Computed values

- elemental manganese in Fm3̄m, no. 225: r2SCAN meta-GGA (remark: doubtful: it includes the strain energy of another functional's geometry) energy relative to the P4132 structure 28.38 meV/atom